First-principles data

r²SCAN+rVV10//rev-vdW-DF2 gives AlCl2(a) → AlCl(a) + Cl(a) on the Cu(111) facet (remark: the same calculation in rev-vdW-DF2 missed its lab check) an activation barrier from the adsorbed reactant of 0.25 eV.
LC-ωPBE-D3(BJ)/SMD//B3LYP-D4 predicts that H3PO4-mediated aqueous-phase hydrolysis of the Si–N linkage in Si(OH)-NH at one vertex of a cage-like silicon nitride cluster, Si4(NH)6, carrying H at its other vertices (3 additional explicit water molecules, 1 M etchant, associative mechanism) (remark: this method missed its lab check) has a Gibbs energy of the reactant complex relative to the separated reactants (25 °C) of -22.4 kJ/mol, a Gibbs energy of the first transition state relative to the separated reactants (Si-O forms, 25 °C) of 1.7 kJ/mol, a Gibbs energy of the first intermediate relative to the separated reactants (adduct, 25 °C) of -43.0 kJ/mol, a Gibbs energy of the second transition state relative to the separated reactants (H transfer, 25 °C) of -26.3 kJ/mol, a Gibbs energy of the second intermediate relative to the separated reactants (adduct, 25 °C) of -50.5 kJ/mol and a Gibbs energy of the third transition state relative to the separated reactants (Si-O forms, 25 °C) of 1.8 kJ/mol.
r²SCAN gives an O atom (bonded to 2 Ga and 1 Zn at 1.83 to 1.96 Å) in low-density amorphous InGaZnO4 (5.24 g/cm³) (no defects, quench #2) (remark: such values missed their lab check; a learned potential made the glass) a quadrupole coupling C_Q of ¹⁷O of -4.45 MHz and a field-gradient asymmetry η of 0.86.
PBE0-D3(BJ)/SMD//B3LYP-D4 with no outer waters predicts that the aqueous conversion of [ZnCl3(H2O)]⁻ (tetrahedral, singlet) to [ZnCl3(H2O)2]⁻ (trigonal bipyramidal, singlet) (water gained or lost referenced to the liquid) (remark: not checked against measurements) has a standard Gibbs energy change at 25 °C of 20.6 kJ/mol.